Calculated properties

Task: estimate the r2SCAN+rVV10 result for the band of the symmetric N-C stretch of CH3 bonded to N (mixed with the rock of CH3 bonded to N; 3 modes per cell) at the reacting site after the step B-O-H* + Hf(NMe2)4 → B-O-Hf(NMe2)3* + HNMe2 (earlier: BCl3 binds at O-H and loses Cl as HCl, then H2O replaces the grafted group's Cl with OH, releasing HCl (twice)) on low-cristobalite SiO2(101) (single-silanol coverage: 4.9 nm⁻²) (1.6 nm² supercell) (remark: the product may have lower forms).
Answer: d_avg of the bonds involved in the stretching mode 1.451 Å, bond-projected interatomic force constant in Cartesian coordinates 20.1 eV/Å² and portion of the band attributable to the stated motion 67 %